Calculated properties

Calculations on a (001)-oriented surface of SnLa2BaO6 [P21/c] (4.4 Å thick film) with HSE06 yield a surface energy of 1.30 J/m².
Calculations on the (100) surface of V5Cr [Cmmm] (4.1 Å film) with HSE06 (remark: doubtful: it includes the strain energy of another functional's geometry) yield a surface energy of 2.78 J/m².
Calculations on a (110)-oriented surface of CoCrB [Fmmm] (7.1 Å thick film) with SevenNet-l3i5 (machine-learned potential) yield a surface energy of 3.00 J/m².
With r2SCAN+D3(BJ)-ATM, we obtain for a (110)-oriented surface of MgBaGe [P213] (15.3 Å thick film) a surface energy of 0.71 J/m².